DFT results

Task: estimate the r²SCAN result for AuNi2Fe [R-3m] (-1.5% (0001) biaxial strain).
Answer: magnetic moment per atom 1.11 μB per atom

Task: estimate the PET-MAD-S 1.6+D3(BJ) (machine-learned potential) result for Al2Ga5Sb7 [I-4m2].
Answer: compression modulus 52 GPa

Q: What does vdW-DF give for AlIn3NAs3 [P3m1] (+1.2% (0001) biaxial strain)?
A: The volume is 26.6 A^3/atom.

Task: estimate the GGA-PBEsol result for ZnCdS2 [P-4m2] ((110)-plane biaxial strain: +1.6%, cell clamped out of plane) (remark: doubtful).
Answer: direction-averaged optical dielectric constant 6.336 and direction-averaged n(0) 2.517

Q: What does DD-r²SCANH give for C46H26Br6N8O12 [P-1] (at 1 GPa)?
A: The calculated minimum direct band gap is 3.225 eV.

Q: What does revM06 give for NiC2N2SeS [Cm] (two-up, one-down spin sequence)?
A: The magnetic moment per atom is 0.10 μB per atom.

Q: What does DFT-LDA give for Lu2TeS [R3m]?
A: The calculated VBM–CBM gap is 0.00 eV.

Task: estimate the AM05 result for PtHgF6 [R-3].
Answer: calculated VBM–CBM gap 1.65 eV

Task: estimate the GFN1-xTB (tight binding) result for Sn3Ge2Si7 [Cm] (ε_[001] = +2.4%, uniaxial).
Answer: strain energy per atom 2.707 meV atom⁻¹ and σ_uniaxial (tensile > 0) 1.305 GPa

Q: What does HSE give for Hf2Ge [I4/mcm]?
A: The volume is 19.3 A^3/atom.

Task: estimate the DFT-LDA result for C14H18Ag2Cl4N2 [C2/m] (-1.5% biaxial strain in the (001) plane).
Answer: calculated minimum direct band gap 0.791 eV

Q: What does TM give for Mn6BGe2 [P-62m]?
A: The density of states N(E) averaged over approximately E_F ± 0.2 eV is 0.592 states/eV per atom, the electron spin polarization in an energy window around E_F is 14.66 % and the highest spin moment of any atom is 2.972 μB.

Q: What does HSE give for Li3CoC4 [Immm]?
A: The volume is 10.1 A^3/atom.

Q: What does GGA-PBEsol give for KNbO3 [P4mm] (+3.6% shear strain between [110] and [001])?
A: The strain energy per atom is 3.250 meV atom⁻¹ and the σ_shear is 2.853 GPa.

Task: estimate the DFT-LDA result for AlNi2B2 [Cmmm].
Answer: density of states N(E) averaged over approximately E_F ± 0.2 eV 0.242 states/eV per atom

Q: What does MS0 give for Al3In3P4As2 [P3m1] (+3% (0001) biaxial strain)?
A: The volume is 25.1 A^3/atom.

Q: What does HSEsol give for Al3BP4 [Amm2]?
A: The calculated VBM–CBM gap is 1.56 eV.

Q: What does AM05 give for HfPd8 [I4/mmm] (+1% uniaxial strain along [001])?
A: The density of states N(E) averaged over approximately E_F ± 0.2 eV is 0.986 states/eV per atom.

Q: What does rev-vdW-DF2 give for TiWS2Se2 [P3m1]?
A: The ΔH_f is -0.89 eV atom⁻¹.

Q: What does SevenNet-l3i5 (machine-learned potential) give for MgAgZn2Se4 [Ama2]?
A: The ΔE relative to the I-42m configuration is 2.752 meV atom⁻¹.

Q: What does HSE12s+SOC give for Au5CaSi2 [Immm] (ε_[010] = +1%, uniaxial)?
A: The calculated VBM–CBM gap is 0.00 eV.

Task: estimate the DFT-LDA result for Co2SSe [I-42d].
Answer: density of states N(E) averaged over approximately E_F ± 0.2 eV 0.997 states/eV per atom

Task: estimate the HSE result for InPd3 [Pm-3m] (+1.6% axial strain along [111] at fixed cross-section).
Answer: calculated VBM–CBM gap 0.00 eV

Q: What does PBEsol+D3(BJ) give for CdSrS2O8 [R-3] (remark: doubtful: it includes the strain energy of another functional's geometry)?
A: The ΔH_f is -1.90 eV atom⁻¹.

Q: What does r²SCAN0 give for SnBr2I2 [C2/c] (at 2 GPa)?
A: The calculated VBM–CBM gap is 3.71 eV.

Q: What does PET-OMat-S (machine-learned potential) give for ZnSn4Te5 [I4/mmm]?
A: The G_Hill is 19.57 GPa, the polycrystalline Young's modulus (Hill) is 50.07 GPa, the elastic stiffness coefficient c11 is 59.11 GPa, the elastic stiffness coefficient c12 is 34.55 GPa, the elastic stiffness coefficient c13 is 15.05 GPa and the elastic stiffness coefficient c33 is 93.44 GPa.

Task: estimate the r²SCAN result for W5NbAl2 [Cmmm].
Answer: density of states N(E) averaged over approximately E_F ± 0.4 eV 0.653 states/eV per atom, G_Hill 89.31 GPa, polycrystalline Young's modulus (Hill) 238.0 GPa, Poisson's ratio (Hill) 0.333, longitudinal acoustic velocity (polycrystalline average) 5.051 km/s and polycrystalline transverse sound velocity 2.530 km/s

Q: What does WC give for a two-dimensional (2D) nanosheet of WS2 (in-plane ε_xx = ε_yy = -0.5%)?
A: The strain energy per atom is 0.813 meV atom⁻¹ and the mean in-plane 2D stress (positive = tensile) is -0.940 N/m.

Task: estimate the DFT-LDA result for r-BN.
Answer: hole effective mass (harmonic mean over directions) 0.898 m0

Task: estimate the r²SCAN result for Zr3TiC2Sn2 [P3m1] (ε_[11-20] = +1.2%, uniaxial).
Answer: average transverse strain -0.286 %

Q: What does SCAN give for YLuLa2O6 [P-3m1]?
A: The volume is 16.6 A^3/atom.

Q: What does HSE give for FeCoB2 [P21/m] (P21/m order with 60% unlike pairs)?
A: The density of states N(E) averaged over approximately E_F ± 0.4 eV is 0.186 states/eV per atom, the electron spin polarization in an energy window around E_F is -4.79 % and the highest spin moment of any atom is 2.145 μB.